crystal; space group; functional; mean interband ε2 from 800 to 2500 nm
ordered Zr0.5Ti0.5Ga; Pmmm, no. 47; r²SCAN; 29
Ba2Pt6SnP; C2/m, no. 12; r²SCAN; 26